Simulation summary

Within r²SCAN, YbRh$_{2}$P$_{2}$ (space group I4/mmm) is found to have a formation energy from the elements of -1.15 eV per atom.
Within HSE, orthorhombic Bi$_{2}$Se$_{3}$ (space group Pnma) is found to have a calculated bandgap energy of 1.54 eV. When Bi2Se3 (phase not stated) is measured, the band gap is 0.3 eV (direct).